Computed values

r²SCAN gives Ba2Co2O5 in I41/amd a largest atom-resolved magnetic moment of 1.44 μB, a μ0M of 0.00 T and an energy gain of the FM state over the most stable alternative spin configuration of -154 meV per magnetic atom.
HSE06 predicts that monoclinic CuFeO5As in C2/c has an average volume per atom of 11.6 Å³ per atom.
r2SCAN+U predicts that tetragonal V5Mn6Mg9O20 in I-4m2 has an E_f of -2.48 eV atom⁻¹.
r2SCAN+rVV10 predicts that monoclinic BeSi2Sb2 in C2 has a density of 4.39 g/cm^3, a decomposition energy ΔEd (compound minus competing phases) of 44 meV atom⁻¹ and a cohesion energy of 3.78 eV atom⁻¹.
r2SCAN+rVV10 predicts that SrCu2F6 in P21/c has a density of 4.89 g/cm^3, a decomposition energy ΔEd (compound minus competing phases) of 12 meV atom⁻¹ and a cohesion energy of 4.39 eV atom⁻¹.
r2SCAN+rVV10 predicts that rhombohedral CrMg5As4 in R3m has a largest atom-resolved magnetic moment of 3.53 μB, a μ0M of 0.00 T, a spin polarization ratio at the Fermi energy (absolute value) of 9 % and an energy gain of the FM state over the most stable alternative spin configuration of -151 meV per magnetic atom.
r2SCAN+rVV10 predicts that a (001) slab of orthorhombic Ni2TaTe2 in Pnma (nonmagnetic calculation) has a vacuum work function of 4.46 eV.
r2SCAN+DMFT at 600 K gives monoclinic NbRuSr2O6 in P2_1/c a magnetic-ion share of the DMFT DOS at the gap edge where that share is smaller (0 if gapless or if a wide band sets the gap) of 76 %.